DFT results

InWO₃ [Pm-3m], +1.5% [001] uniaxial strain | PET-OMat-S (machine-learned potential) | min. optical phonon freq. at Γ (imag. as negative): 82.74 cm^-1
SnO [Cmce] | HSEsol | calculated band gap: 2.06 eV; vs experiment: SnO (P4/nmm): band gap = 0.7 eV